Computed values

r²SCAN run on Bi2Ir2O7 (space group Fd-3m), (100) surface finished: surface energy = 1.31 J/m²
PBEsol run on BeCdSe2 (space group I-42d), temperature: 300 finished: lattice thermal conductivity in its best direction at 300 K by the Boltzmann equation in PBEsol = 8.07 W/(m K), mean lattice thermal conductivity with one isotope of each element at 300 K by the Boltzmann equation in PBEsol = 7.79 W/(m K), share of the heat-carrying phonons' scattering that is by four-phonon collisions at 300 K by the Boltzmann equation in PBEsol = 13.1 %, free path beyond which half of the heat is carried at 300 K by the Boltzmann equation in PBEsol = 185.4 nm, lattice thermal conductivity along a at 300 K by the Boltzmann equation in PBEsol = 8.07 W/(m K), lattice thermal conductivity along b at 300 K by the Boltzmann equation in PBEsol = 8.07 W/(m K)
HSE06, with r2SCAN's spin-orbit correction run on GeO2 (space group Pa-3) finished: computed band gap in the photodiode = 3.05 eV
HSE06 run on Ag2Ba2CeS5 (space group C2/m) finished: computed least direct gap = 1.68 eV
phonons alone in r2SCAN, at 300 K run on NbRh6Zr (space group Fm-3m), spin-orbit: if heavy finished: phonon-limited resistivity at 300 K in r2SCAN, with any correction for spin-orbit coupling = 9.50 μΩ cm, mean free path of electrons at 300 K in r2SCAN, with any correction for spin-orbit coupling = 10.7 nm
HSE06 run on LiLaTe2 (space group R-3m) finished: computed band gap = 1.68 eV
PBEsol, with HSE06's band energies run on GeMgP2 (space group I-42d), carriers: holes finished: acoustic phonons' share of the holes' resistance, to the nearest 5% = 10 %, holes' density-of-states mass on HSE06's bands = 0.44 mₑ
r²SCAN run on Ca2O4Zr (space group C2/m) finished: computed band gap = 3.63 eV
r2SCAN+rVV10 run on AsLiSr(111) (space group Pnma) finished: surface energy = 0.90 J/m²
perturbation theory (r2SCAN) run on Bi2Ca2Se5 (space group P-3m1) finished: electronic permittivity, as AMSET was given it = 9.1
r2SCAN+D4 run on Bi2SeS2 (space group R-3m) finished: density = 6.80 g/cm³, energy above competing phases = 42 meV/atom
r2SCAN, from the optical spectrum run on B8UY (space group Cmmm) finished: plasma energy of the free electrons = 2.07 eV